Calculated properties

Task: estimate the HSE06 hybrid DFT result for Hf₂RuZn (Fm-3m) (remark: without LO-TO splitting).
Answer: highest-frequency Γ mode without LO–TO splitting 179 1/cm

Q: What does GGA-PBEsol give for In₄Ga₃N₇ (R3m) (remark: without LO-TO splitting)?
A: The highest-frequency Γ mode without LO–TO splitting is 683 1/cm.

Q: What does r2SCAN meta-GGA give for elpasolite K₂LiAlH₆ (remark: without LO-TO splitting)?
A: The highest-frequency Γ mode without LO–TO splitting is 1518 1/cm.

Task: estimate the GGA-PBEsol result for HgPbZn₃S₃Te₂ (Cm) (remark: without LO-TO splitting).
Answer: highest-frequency Γ mode without LO–TO splitting 320 1/cm